First-principles data

| crystal | symmetry | method | bulk modulus [GPa] |
|---|---|---|---|
| SnBiBaKTe5 | Cmc2_1 | r2SCAN+rVV10 | 24 |
| Ga5Nb | I4/mmm | PBE | 95 |
| AuLu3C | Pm-3m | r²SCAN | 101 |
| Os4MnVTi2 | P4/mmm | r²SCAN | 267 |